| compound | case | functional | result |
|---|---|---|---|
| reaction intermediate (NbF5 + SiHCl → Nb(SiHClF)F4, insertion, gas phase) | singlet, not on the pathway, new bonds present alongside those to be cleaved | ωB97X-D3(BJ) | Nb-F internuclear distance for the bond broken in going from reactants to products 2.17 angstrom; Nb-F Mayer bond order (bond broken by the reaction) 0.31; d(Nb–Si) for the bond formed by the reaction 3.05 angstrom; Mayer bond order of the new Nb–Si bond made by the reaction 0.25; d(Si–F) for the bond formed by the reaction 1.77 angstrom; Mayer bond order of the new Si–F bond made by the reaction 0.67 |
| post-reaction complex of the gas-phase protolysis NbHF4 + H2 → NbH2F3 + HF | singlet spin state | ωB97X-D3(BJ) | Nb-F internuclear distance for the bond broken in going from reactants to products 2.46 angstrom; Nb-F Mayer bond order (bond broken by the reaction) 0.18; H···H separation for the bond broken by the reaction 2.76 angstrom; Mayer bond order of the H-H bond cleaved in the reaction 0.00; d(Nb–H) for the bond formed by the reaction 1.73 angstrom; Mayer bond order of the new Nb–H bond made by the reaction 0.96 |